{"formula": "amorphous SiO₂ with 4.1 OH/nm²", "case": "reaction Mo(CO)6 → Mo(CO)5* + CO at a full inhibitor layer of trimethoxy(phenyl)silane (bound by SiPh(OMe)3 + H* → SiC8H11O2* + CH4O; 2.1 per nm²), less one molecule per cell,, 1.45 nm² cell", "xc": "r²SCAN+rVV10", "remark": "not checked against measurements; one patch of a glass that a learned potential made; the reference layer relaxed to a lower form; the slab has a lower form", "apparent activation energy relative to the separated reactants [eV]": 0.53, "ΔE‡ (from the adsorbed state) [eV]": 1.26, "ΔETS, inhibited minus uninhibited surface, each at its best site [eV]": 0.15, "ΔE, separated reactants → adsorbed products [eV]": 0.15, "overall energy change of reaction from isolated reactants to isolated products [eV]": 0.27}
{"formula": "amorphous Si₃N₄, surface groups: 4.3 NH₂/nm² + 4.3 NH/nm²", "case": "reaction [C2H3O2]* + HfI4 → I* + [C2H3O2]HfI3 at a full inhibitor layer of acetic acid (bound by AcOH + NH2* → C2H3O2* + NH3; 4.3 per nm²), 1.16 nm² cell", "xc": "ωB97M-V//r²SCAN+rVV10", "remark": "not checked against measurements; its edge-sharing tetrahedra may be unusually reactive; one patch of a glass that a learned potential made; the slab has a lower form", "apparent activation energy relative to the separated reactants [eV]": 1.23, "ΔE‡ (from the adsorbed state) [eV]": 2.92, "ΔE, separated reactants → adsorbed products [eV]": 0.04, "overall energy change of reaction from isolated reactants to isolated products [eV]": 0.30}
{"formula": "bare ruthenium(0001)", "case": "reaction Ru(dmbd)(CO)3 → C9H9O3Ru* + H* (by C-H scission; Ru(dmbd)(CO)3 = tricarbonyl(2,3-dimethylbutadiene)ruthenium) at a full inhibitor layer of 3-hexyne (bound by hexyne → C6H9* + ½ H2; 3.2 per nm²), 1.57 nm² cell", "xc": "r²SCAN+rVV10", "remark": "not checked against measurements; the inhibitors move aside, over an unknown barrier", "apparent activation energy relative to the separated reactants [eV]": 1.65, "ΔE‡ (from the adsorbed state) [eV]": 2.15, "ΔETS, inhibited minus uninhibited surface, each at its best site [eV]": 5.51}
{"formula": "bare tungsten(110)", "case": "reaction Ru(EtCp)2 → C14H17Ru* + H* (by C-H scission; Ru(EtCp)2 = bis(ethylcyclopentadienyl)ruthenium) at a full inhibitor layer of acetylacetone (enol) (bound by Hacac → C5H7O2* + ½ H2; 2.7 per nm²), 1.48 nm² cell", "xc": "r²SCAN+rVV10", "remark": "not checked against measurements; an unconfirmed saddle", "apparent activation energy relative to the separated reactants [eV]": 1.23, "ΔE‡ (from the adsorbed state) [eV]": 2.03, "ΔETS, inhibited minus uninhibited surface, each at its best site [eV]": 5.26}
{"formula": "amorphous Al₂O₃ with 7.2 OH/nm²", "case": "reaction O-H* + SiH2Cl2 → O-SiH2Cl* + HCl, 1.11 nm² cell", "xc": "HSE06-D3(BJ)//r²SCAN+rVV10", "remark": "r2SCAN+rVV10 missed its lab check on barriers; one patch of a glass that a learned potential made; other bonds change too; the saddle covers only part of the step; the slab has a lower form", "apparent activation energy relative to the separated reactants [eV]": -1.04}